DFT results

underdense amorphous InGaZnO4 of density 5.53 g/cm³, O atom (neighbours In at 2.13 Å (which has 5 O), In at 2.17 Å (3 O), In at 2.24 Å (5 O), In at 2.62 Å (6 O); 2.59 Å from the defect) at an O vacancy holding one H (charge 0; as H on metal; the missing O was bonded to 2 In and 1 Zn; nearest metals Zn at 1.9 Å, In at 2.2 Å, In at 2.2 Å, In at 3.2 Å and Zn at 3.2 Å) by r2SCAN (remark: not checked against measurements; a learned potential made the glass; it may ionize in a larger cell; this form is never the stable one in HSE06) → contact hyperfine parameter for O-17 -49.4 MHz, smallest-magnitude ¹⁷O A-tensor principal component -39.3 MHz, oxygen-17 principal hyperfine parameter A of intermediate magnitude -39.4 MHz, largest-magnitude ¹⁷O A-tensor principal component -69.4 MHz